compound, space group, system, functional, remark, result
GeV3OS4, P-1, -, r²SCAN+rVV10, -, ρ_calc 4.10 g/cc; formation energy ΔEcp relative to the most competing phases 122 meV/atom; cohesive energy (E_coh) 5.02 eV per atom; DOS(EF) 0.16 per eV per atom
calcium manganese oxide CaMn3O4, "Pmn21, orthorhombic", -, r2SCAN meta-GGA, -, ΔEf -2.19 eV per atom
yttrium nickel niobium oxide YNiNbO5, "P21/c, monoclinic", -, r²SCAN+U, -, ΔEf -2.75 eV per atom
LiMgSc5V2N8, P3m1, -, DFT (PBEsol), the magnetic order is undecided, total magnetic moment per atom 0.00 μB per atom
titanium iron germanide Ti3Fe4Ge, "Im-3m, cubic", -, r2SCAN meta-GGA, -, B0 216 GPa
silver iron bromide AgFeBr4, "P-42c, tetragonal", -, a study of an altermagnet's splitting in HSE06 (with r²SCAN+U+rVV10's k-mesh correction), from a coarse k-mesh, mean altermagnetic spin-splitting energy calculated with the HSE06 hybrid functional 0.054 eV
Sn2Ge, C2/m, (31-2) surface, r2SCAN meta-GGA, -, vacuum work function 4.52 eV
ZrTiMn4 intermetallic, "F-43m, cubic", "double counting: fixed, bands: pbesol, kelvin: 600", "PBEsol+DMFT at 600 K with a fixed double counting, paramagnetic", -, "PM-state E_gap (DMFT) 0.0 eV; correlation-induced mass enhancement calculated with DMFT 1.65; electronic specific heat coefficient γ per formula unit from dynamical mean-field theory 47.4 mJ/(mol K²); largest long-time local moment (z component, paramagnetic DMFT) 0.67 μ_B; largest instantaneous local magnetic moment along one axis from DMFT 2.11 μ_B"